Calculations on a (11-20) slab of AgLa2Si3 (space group P-6m2) (6.3 Å film) with r2SCAN+SOC (remark: doubtful: it includes the strain energy of another functional's geometry) yield a surface energy of 1.11 J/m². With HSE06, we obtain for the point defect Vac_Cd^× in a sheet of Br6CdMn2 (36-atom cell) an electron affinity of 6.86 eV. With LDA, we obtain for the point defect F_i^× in AlF3H2O2Pb (space group P-1) (36-atom cell) a calculated widest gap near the Fermi level of 3.966 eV and a calculated gap between filled and empty levels of 0.255 eV. With PBEsol, we obtain for the (100) surface of Pd4Au4Ag (space group I4/mmm) (16.9 Å film) a work function of 5.13 eV. Calculations on the point defect Bi_Se (site 4 of 7) in ordered TaMoS0.5Se3.5 (space group Pm) (1 in 14) with r²SCAN yield a density of states within about 0.4 eV of the Fermi level of 0.474 states/eV per atom. Calculations on a (11-20) slab of Mg2Pb3S4Se (space group R-3m) (8.0 Å film) with HSE06 (remark: doubtful: the cells may differ in a second way, such as a distortion that only some of them made, so their differences needn't come from the stated change) yield a calculated smallest direct gap of 2.436 eV. Calculations on a sheet of ZrSnSe4 (space group Cmc21) (3 layers) with MS-PBEl yield a calculated band gap of 0.72 eV. With GAM, we obtain for the (100) surface of PdAg2 (space group Pnma) (11.5 Å film) (remark: doubtful: it includes the strain energy of another functional's geometry) a surface energy of 0.90 J/m². Calculations on a (10-10) slab of BiPd2 (space group P-62m) (20.0 Å film) with HSE06 yield a density of states within about 0.2 eV of the Fermi level of 0.392 states/eV per atom. Calculations on Co9FeIn2N3 (space group P-3m1) with PBEsol yield a net moment of 0.81 μB per atom. Calculations on AuCoF6 (space group P-1) with r²SCAN (remark: doubtful: it includes the strain energy of another functional's geometry) yield an energy of formation of -1.65 eV per atom. With PBEsol, we obtain for ordered Cd0.75Mg0.125Zn0.125S0.75Se0.25 (space group Fmm2) a mean electron mass of 0.12 electron masses. Calculations on a neutral Nb vacancy (11-fold site) in Nb5Ga2Sb (space group I4/mcm) (32-atom cell) with PBEsol yield a density of states within about 0.4 eV of the Fermi level of 0.530 states/eV per atom. With r²SCAN, we obtain for a (100) slab of Ge2MgSrZn (space group I-4m2) (8.8 Å film) a work function of 3.29 eV. With PBEsol, we obtain for the point defect Ge_Pb (site 4 of 4) in ordered Pb2SnSe0.5Te2.5 (space group P3m1) (1 in 12) a calculated widest gap near the Fermi level of 0.329 eV and a calculated gap between filled and empty levels of 0.329 eV. With HSE06, we obtain for the point defect Se_Au^× in AuLa2LiO2Se2 (space group P-4m2) (32-atom cell, from the pure elements) (remark: doubtful: it includes the strain energy of another functional's geometry) a defect formation energy of 1.75 eV. With HSE06, we obtain for AgCaSe4SrY (space group P2/m) a calculated band gap of 1.87 eV. With r²SCAN, we obtain for a (100) slab of LaNRhSi (space group P4/nmm) (5.9 Å film) a surface energy of 1.72 J/m². With r²SCAN, we obtain for Cu3PSe4 (space group I-42m) a lattice constant a of 5.497 Å and a lattice constant c of 10.82 Å. Calculations on a (110) slab of CaSc4Zn5 (space group P4/mmm) (7.1 Å film) with HSE06 (remark: doubtful: it includes the strain energy of another functional's geometry) yield a surface energy of 1.24 J/m². With HSE12s, we obtain for a neutral La-on-Zn antisite (site 2 of 3) in MgLa2Pt3Zn4 (space group P-4m2) (30-atom cell) a density of states within about 0.4 eV of the Fermi level of 0.475 states/eV per atom. Calculations on the point defect Vac_Si^× in BNi6Si2 (space group P31m) (27-atom cell) with r²SCAN yield a density of states within about 0.4 eV of the Fermi level of 0.639 states/eV per atom. Calculations on a freestanding sheet of O11Ta2W2 (space group R-3m) (1 layer) with HSE06+D3(BJ) yield an ionization potential of 10.07 eV. Calculations on a (001) slab of IrTa (space group Pmma) (4.8 Å film) with HSE12s (remark: doubtful: it includes the strain energy of another functional's geometry) yield a surface energy of 2.30 J/m². Calculations on a (100) slab of Cs2GeI4 (space group I4/mmm) (8.7 Å film) with LDA (remark: doubtful: it includes the strain energy of another functional's geometry) yield a surface energy of 0.23 J/m². With HSE12, we obtain for the point defect Pb_Ta in L12 Rh3Ta (space group Pm-3m) (1 in 8) a density of states within about 0.4 eV of the Fermi level of 0.327 states/eV per atom. With PET-OMat-S (machine-learned potential), we obtain for AgAu3In (space group C2/c) an energy of formation of -0.12 eV per atom. Calculations on a (11-20) slab of ordered Mg0.4Zn0.6S0.4Te0.6 (space group R3m) (8.4 Å film) with LDA yield an ionization potential of 5.68 eV. Calculations on a (110) slab of InSb (about 8 Å thick, with N for the outermost Sb) with SCAN+rVV10 yield a density of states within about 0.2 eV of the Fermi level of 0.795 states/eV per atom. With TASK, we obtain for the point defect Vac_Se^× (site 3 of 3) in a sheet of ordered HfPtS1.5Se2.5 (36-atom cell) (remark: doubtful) an electron affinity of 5.43 eV. Calculations on the point defect P_N in La2N2Pt (space group I4/mmm) (1 in 10) with PET-OMat-S (machine-learned potential) yield a substitution energy of 0.91 eV. With HSE12s, we obtain for the point defect Ta_Ba in cubic perovskite BaFeO3 (1 in 8) a largest spin moment on one atom of 4.111 μB.